Calculated properties

compound	symmetry	case	method	remark	ΔE_sub [eV]
WTi3Si4 (tungsten titanium silicide)	Pmm2, No. 25	Mn_Ti (site 1 of 3), 1 in 12	r2SCAN+rVV10	doubtful: it includes the strain energy of another functional's geometry	1.0